Computed values

Task: estimate the r2SCAN result for near-interfacial V_O defect with one N atom added, a-Al2O3 on a-InGaZn4O7 (d_int = 0.2 Å (in a-InGaZn4O7, from interface #2)) (remark: one site in one model; a lower structure may be missing; not checked against measurements).
Answer: binding energy (positive if bound) relative to a free N atom (charge +2 before and after) 2.82 eV, binding energy (positive if bound) relative to a free N atom (Fermi level at mid-gap of amorphous InGaZn4O7) 2.82 eV and binding energy (positive if bound) relative to a free N atom (Fermi level at the CBM of amorphous InGaZn4O7) 4.39 eV

Task: estimate the r2SCAN result for a near-interface O vacancy with N incorporated in an amorphous Al2O3/bixbyite In2O3(001) stack (d_int = 5.2 Å (in a-Al2O3, from interface #1)) (remark: one site in one model; not checked against measurements).
Answer: binding energy (positive if bound) relative to a free N atom (charge 0 before and after) 6.72 eV

Q: What does HISS give for an O vacancy with added N near the interface of amorphous Al2O3 on amorphous InGaZnO4 (2.0 Å into the amorphous Al2O3 from interface 2) (remark: one site in one model; a lower structure may be missing; its depth differs with its charge; not checked against measurements)?
A: The binding energy (positive if bound) relative to a free N atom (charge +2 before and after) is 0.87 eV, the binding energy (positive if bound) relative to a free N atom (Fermi level at the VBM of amorphous InGaZnO4) is 1.89 eV and the binding energy (positive if bound) relative to a free N atom (Fermi level at mid-gap of amorphous InGaZnO4) is 0.87 eV.

Task: estimate the HSE06+D3(BJ) result for an O vacancy with added N near the interface of amorphous HfO2 on monolayer WSe2 (d_int = 2.0 Å (in a-HfO2, from interface #1)) (remark: one site in one model; not checked against measurements).
Answer: binding energy (positive if bound) relative to a free N atom (charge 0 before and after) 6.42 eV

Q: What does HISS give for an O vacancy with added N near the interface of amorphous Al2O3 on amorphous InGa3Zn2O8 (1.1 Å into the amorphous InGa3Zn2O8 from interface 1) (remark: one site in one model; a lower structure may be missing; includes a wider rearrangement of the stack; an unsure charge correction; its depth differs with its charge; not checked against measurements)?
A: The binding energy (positive if bound) relative to a free N atom (Fermi level at the VBM of amorphous InGa3Zn2O8) is 6.80 eV and the binding energy (positive if bound) relative to a free N atom (Fermi level at mid-gap of amorphous InGa3Zn2O8) is 2.98 eV.

Task: estimate the HSE06 result for near-interfacial V_O defect with one N atom added, a-HfO2 on a-InGa3Zn2O8 (d_int = 5.8 Å (in a-HfO2, from interface #1)) (remark: one site in one model; a lower structure may be missing; not checked against measurements).
Answer: binding energy (positive if bound) relative to a free N atom (Fermi level at the CBM of amorphous InGa3Zn2O8) 2.54 eV

Q: What does r2SCAN give for near-interfacial V_O defect with one N atom added, a-SiO2 on a-InGaZnO4 (d_int = 2.2 Å (in a-InGaZnO4, from interface #1)) (remark: one site in one model; a lower structure may be missing; a nearby site is lower; a lower state of another sort isn't counted; includes a wider rearrangement of the stack; an unsure charge correction; not checked against measurements)?
A: The binding energy (positive if bound) relative to a free N atom (Fermi level at the VBM of amorphous InGaZnO4) is 3.98 eV.

Q: What does HISS give for an O vacancy with added N near the interface of amorphous Al2O3 on amorphous In3GaZn2O8 (0.6 Å into the amorphous In3GaZn2O8 from interface 2) (remark: one site in one model; not checked against measurements)?
A: The binding energy (positive if bound) relative to a free N atom (charge +1 before and after) is 4.24 eV and the binding energy (positive if bound) relative to a free N atom (charge 0 before and after) is 5.18 eV.

Q: What does HSE06 give for an O vacancy with added N near the interface of amorphous HfO2 on amorphous InGaZn4O7 (1.0 Å into the amorphous HfO2 from interface 1) (remark: one site in one model; the defect moves or rebonds away from this site; a lower structure may be missing; a nearby site is lower; a lower state of another sort isn't counted; includes a wider rearrangement of the stack; not checked against measurements)?
A: The binding energy (positive if bound) relative to a free N atom (Fermi level at the VBM of amorphous InGaZn4O7) is 2.87 eV and the binding energy (positive if bound) relative to a free N atom (Fermi level at mid-gap of amorphous InGaZn4O7) is 1.64 eV.

Task: estimate the r2SCAN result for near-interfacial V_O defect with one N atom added, a-HfO2 on a-In3GaZn2O8 (d_int = 0.5 Å (in a-In3GaZn2O8, from interface #2)) (remark: one site in one model; not checked against measurements).
Answer: binding energy (positive if bound) relative to a free N atom (charge 0 before and after) 4.40 eV

Task: estimate the HSE06 result for near-interfacial V_O defect with one N atom added, a-HfO2 on a-In2O3 (d_int = 1.3 Å (in a-In2O3, from interface #1)) (remark: one site in one model; not checked against measurements).
Answer: binding energy (positive if bound) relative to a free N atom (charge 0 before and after) 3.58 eV